Computed values

| Crystal | Symmetry | Case | Theory | Calculated band gap Eg [eV] |
|---|---|---|---|---|
| SSeZn2 | P3m1 | at 3 GPa | GW (G0W0@PBEsol) | 2.4 |
| Mg6O7Zn | R-3m | - | r²SCAN+rVV10 | 4.3 |